The (11-20) surface of KPF6 [#148] (14.6 Å film) was studied in GAM (remark: doubtful: it includes the strain energy of another functional's geometry), where its surface energy equals 0.1 J/m².
The (100) surface of SrMg2In6 [#71] (4.4 Å film) was studied in WC (remark: doubtful: it includes the strain energy of another functional's geometry), where its surface energy equals 0.7 J/m².